At the LDA level, orthorhombic Zn3Hg2S4Se [No. 44] (remark: without LO-TO splitting) shows a top zone-centre optical mode of 317 cm⁻¹.